1. RbCdP (P63/mmc): vdW-DF3-opt1 lowest q = 0 optical phonon frequency ν$_{opt}$ (minus sign if imaginary) 47.19 cm^-1
2. Ti2Cu2C (R-3m): r2SCAN meta-GGA N(E) within ~0.2 eV of E$_{F}$ 0.552 states/eV per atom, unscreened plasma energy averaged over polarisation directions 2.895 eV, in-plane Drude plasma frequency 3.053 eV, Drude plasma energy ħω_p along the c axis 2.549 eV, orientationally averaged ρλ figure of merit 17.33 10⁻¹⁶ Ω m², resistivity–mean free path product in the basal plane 16.45 10⁻¹⁶ Ω m²
3. tin(II) telluride (SnTe) (Pnma, #62), under 3 GPa pressure: r2SCAN+SOC N(E) within ~0.2 eV of E$_{F}$ 0.044 states/eV per atom
4. ordered Mg$_{0.5}$Zn$_{0.5}$O (P$\bar{6}$m2, #187), +3% biaxial strain parallel to (10$\bar{1}$0): HSE06 hybrid DFT calculated E$_{gap}$ 2.81 eV; vs experiment: Mg0.5Zn0.5O (alloy): band gap 4.5 eV (film)
5. Nb3N2 (R-3c): HISS+SOC calculated E$_{gap}$ 0.00 eV
6. K$_{2}$YBiSe$_{4}$ (P2/m, #10): HSE06 hybrid DFT mean atomic volume 29.8 Å³/atom
7. AlBP2 (P-4m2): DFT (PBEsol) calculated E$_{g}$ (direct) 0.596 eV
8. K$_{2}$TlTaSe$_{4}$ (I$\bar{4}$2m, #121): HSE06 hybrid DFT calculated E$_{gap}$ 2.98 eV
9. RuBr3 (C2/m): BEEF-vdW calculated E$_{gap}$ 0.00 eV
10. SrCaBi2O6 (R3), -1.5% biaxial strain in the (10-10) plane: r2SCAN meta-GGA (remark: without LO-TO splitting) top zone-centre optical mode 625 cm^-1
11. Cd$_{2}$AlNO$_{2}$ (Cmc2$_{1}$, #36): PBE0 mean atomic volume 13.9 Å³/atom
12. cesium platinide (Cs$_{2}$Pt) (Fm$\bar{3}$m, #225): TASK calculated E$_{gap}$ 2.42 eV